cubic RbBH4 (space group F-43m) by r²SCAN → mean Rb Bader volume 28.0 Å³, mean B Bader volume 4.1 Å³, mean H Bader volume 11.6 Å³
CaMgGa₂ (space group No. 123) by r²SCAN → formation energy per atom -0.35 eV atom⁻¹
C₈H₁₂N₂S₂Zn₂ (space group No. 36) by r²SCAN+rVV10 → magnitude of C_Q(Zn) 7.49 MHz, highest NQR transition frequency for Zn 2.17 MHz, V_zz at the S nucleus -3.36 ×10²¹ V/m², S-site field-gradient asymmetry parameter 0.37, magnitude of C_Q(S) 5.65 MHz, highest NQR transition frequency for S 2.89 MHz
LiGaThCl6 (space group P-31c) by r²SCAN+rVV10 → V_zz at the Cl nucleus -3.31 ×10²¹ V/m², Cl-site field-gradient asymmetry parameter 0.90, magnitude of C_Q(Cl) 6.53 MHz, highest NQR transition frequency for Cl 3.68 MHz
TaNi₆Al (space group No. 194) by r²SCAN → Ta 5d contribution to N(E_F) in states per eV per Ta atom 0.056, Ni 3d contribution to N(E_F) in states per eV per Ni atom 0.15, Al 3p contribution to N(E_F) in states per eV per Al atom 0.12
C₈H₇CoN₃O₂S₂ (space group No. 2) by r²SCAN+rVV10 → 2p orbital population per N atom (occupied states) 3.3, barycentre of the filled part of the N 2p band referenced to the valence band edge E_v -5.13 eV, 1s orbital population per H atom (occupied states) 0.6, barycentre of the filled part of the H 1s band referenced to the valence band edge E_v -6.92 eV, 3p orbital population per S atom (occupied states) 4.3, barycentre of the filled part of the S 3p band referenced to the valence band edge E_v -3.01 eV
Gd₂ReC₂ (space group No. 62) by r²SCAN → DOS at E_F 0.19 per eV per atom
C₁₀H₈O₈Zn (space group No. 15) by r²SCAN+rVV10 → volume 9.4 Å^3/atom
Sn₂SBrCl (space group No. 13) by r²SCAN → electronic band gap at the r2SCAN level without SOC 1.10 eV
BaSr₂Ca₂F₁₀ (space group No. 139) by r²SCAN → formation energy per atom -4.20 eV atom⁻¹
usovite-type Ba₂CaCoFe₂F₁₄ by r²SCAN+U → spin splitting between the valence band edges 0.78 eV, energy of the other spin channel's band edge above the conduction band minimum 1.82 eV
C13H12N4O4 (space group P21) by r²SCAN+rVV10 shifted to the HSE06 gap → direct optical absorption onset E_onset at 1 μm⁻¹ 2.95 eV, calculated E_onset − E_g 0.00 eV, direct optical absorption onset E_onset at 10 μm⁻¹ 3.00 eV, direct absorption coefficient at 589 nm 0.00 per μm, theoretical maximum power conversion efficiency of a 0.5 μm thick solar cell from direct absorption 5.2 %
Ba₂Mg₁₂Ga₇ (space group No. 147) by r²SCAN → modulus of rigidity 12.2 GPa, E 33.4 GPa, negative ratio of transverse to axial strain 0.37, crystal density 3.58 g/cc, bulk modulus −V(∂P/∂V) 42.9 GPa, universal anisotropic index 13
NiAl (space group No. 59) by r²SCAN → Ni 3d contribution to N(E_F) in states per eV per Ni atom 0.52, Al 3p contribution to N(E_F) in states per eV per Al atom 0.27
Ba₃Sb₂O₆ (space group No. 2), 121Sb Mössbauer spectroscopy by r²SCAN → average isomer shift relative to InSb -0.06 mm/s
Sc₃Re₂Si₄ (space group No. 15) by r²SCAN → mean Sc Bader volume 10.9 Å³, mean Re Bader volume 20.8 Å³, mean Si Bader volume 17.9 Å³